First-principles data

orthorhombic ScGaAlN3 in Imm2
functional: PET-OMAD-S (machine-learned potential)
shear modulus (VRH average): 136.1 GPa
VRH Young's modulus: 338.0 GPa
ν_VRH: 0.242
longitudinal sound speed in the polycrystalline material: 8.736 km s⁻¹
vt (polycrystal): 5.095 km s⁻¹
Debye temperature from elastic constants: 788.9 K

Pt10CuNi in Imm2
functional: EAM (force field)
shear modulus (VRH average): 62.31 GPa
VRH Young's modulus: 172.6 GPa
max. Γ phonon freq. (computed cell): 191.7 cm⁻¹
energy relative to the composition-weighted average of Pt5Ni and Pt5Cu in their P-62m forms: -0.284 meV per atom
ν_VRH: 0.385
longitudinal sound speed in the polycrystalline material: 4.091 km s⁻¹